PBE0 run on ScF3 (P6/mmm) finished: formation energy = -4.2 eV atom⁻¹; vs expt.: ScF3 (Pm-3m): formation enthalpy = -1629.2 kJ/mol, or -4.2214 eV/atom (298 K)